Compound, Space group, Theory, Magnetic moment [μB per atom]
trigonal CrSe8Zr3, P-3m1, TM, 0.21